Computed values

Q: What does r2SCAN meta-GGA give for Mn3Ti2Si in P63/mmc, no. 194?
A: The Mn–Mn nearest-neighbor distance is 2.36 angstrom, the minimum Mn–Si interatomic distance is 2.45 angstrom and the minimum Ti–Mn interatomic distance is 2.83 angstrom.

Task: estimate the r2SCAN meta-GGA result for YLa5Ca2 in I4/mmm, no. 139.
Answer: La 5d orbital occupancy per atom 2.5, barycentre of the filled part of the La 5d band referenced to the Fermi energy -0.77 eV, La 4f orbital occupancy per atom 0.1, barycentre of the filled part of the La 4f band referenced to the Fermi energy -0.45 eV, Y 4d orbital occupancy per atom 1.8 and barycentre of the filled part of the Y 4d band referenced to the Fermi energy -0.70 eV

Q: What does r²SCAN+rVV10 give for BiSbSe3 in Pnma, no. 62?
A: The conduction-band effective mass is 0.25 m_0.

Q: What does HSE06 hybrid DFT give for C28H28CoN2O6 in P-1?
A: The calculated E_g^dir is 2.90 eV.

Q: What does r2SCAN meta-GGA give for InPt2Ca2 in Immm, no. 71?
A: The DOS(E_F) is 0.43 per eV per atom.

Q: What does r2SCAN meta-GGA give for Na2BiCO7P in P21/m, no. 11?
A: The mean atomic volume is 14 Å3/atom.

Task: estimate the r2SCAN meta-GGA result for Re6CsS8Br3 in P21/c, no. 14.
Answer: energy above the hull (EAH) 2 meV/atom, E_coh 4.93 eV per atom, volumetric mass density 6.27 g cm⁻³ and formation energy per atom including spin-orbit coupling -0.815 eV per atom

Task: estimate the HSE06 hybrid DFT result for Rb3CaV2F9 in P-3m1.
Answer: maximum absolute local magnetic moment on V (atomic-sphere integration) 2.27 μB

Q: What does r2SCAN meta-GGA give for SrPtAuSn2 in P4/nmm?
A: The mean atomic volume is 24 Å3/atom.

Q: What does r2SCAN meta-GGA give for KHSeO3 in P-1?
A: The K 3p orbital occupancy per atom is 6.0, the mean energy of the filled potassium 3p states measured from the valence band edge is -11.45 eV, the H 1s orbital occupancy per atom is 0.4, the mean energy of the filled hydrogen 1s states measured from the valence band edge is -6.61 eV, the Se 4p orbital occupancy per atom is 2.2 and the mean energy of the filled selenium 4p states measured from the valence band edge is -4.60 eV.

Task: estimate the r2SCAN meta-GGA result for Ir6RhCr5 in Immm, no. 71.
Answer: DOS(E_F) 0.82 per eV per atom

Q: What does r²SCAN+U+rVV10 give for Ni(NH3)2C2O4 in C2/c, no. 15?
A: The net magnetic moment μ is 0.0 μB/atom.